Simulation summary

compound & space group & system & functional & result \\
\hline
In3As2Sb & Imm2, #44 & - & optB88-vdW & volume 31.6 Å^3/atom \\
Sr2TiSnO6 & Fm-3m, #225 & - & MACE-MPA-0+D3(BJ) (machine-learned potential) & formation enthalpy -2.94 eV per atom \\
Cd2SSe & P3m1, #156 & biaxially strained by -1.2% in the (0001) plane & MACE-MPA-0 (machine-learned potential) & volume 27.8 Å^3/atom \\
Zn2AgBiO4 & Pmc21, #26 & biaxially strained by +4.5% in the (001) plane & GGA-PBEsol & average DOS within approximately ±0.4 eV of the Fermi level 0.332 states/eV per atom; mean in-plane normal stress in the tension-positive convention 6.514 GPa \\